## wurtzite CoO(0001) with 5.7 bridging OH per nm² (a model of cobalt's native oxide), reaction O-H* + MoO2Cl2 → O-MoO2Cl* + HCl at a full inhibitor layer of acetylacetone (enol) (bound by Hacac + OH* → C5H7O2* + H2O; 2.8 per nm²), 1.40 nm² cell, gas at 10 Pa
transition-state theory on rev-vdW-DF2//r2SCAN+rVV10 results
remark: not checked against measurements; from a constrained structure, not a true saddle; the top may be a constrained point on the way into the layer; the true top may be higher; this method nearly closes the oxide's gap; with estimated vibrations
Arrhenius parameter Ea for the rate constant from the adsorbed state at 400 °C: 1.69 eV
log10 k_fwd (k_fwd in s⁻¹, adsorbed reactant) at 400 °C: -0.3
log10 of the fraction of impinging molecules that react at 400 °C: -1.3

## amorphous HfO2 with 6.7×10¹⁴ OH/cm², reaction O-H* + GaCl3 → O-GaCl2* + HCl at a full inhibitor layer of (dimethylamino)trimethylsilane (bound by SiMe3(NMe2) + H* → SiC3H9* + C2H7N; 2.5 per nm²), 1.19 nm² supercell, gas pressure 10 Pa
transition-state theory on r2SCAN+rVV10 results
remark: not checked against measurements; from a constrained structure, not a true saddle; one patch of a glass that a learned potential made; the top may be a constrained point on the way into the layer; with estimated vibrations
Arrhenius parameter Ea for the rate constant from the adsorbed state at 250 °C: 1.60 eV
log10 of the forward prefactor in s⁻¹ at 250 °C, with the adsorbed state as the initial state: 13.1
log10 k_fwd (k_fwd in s⁻¹, adsorbed reactant) at 250 °C: -2.3
log10 of the fraction of impinging molecules that react at 250 °C: -2.4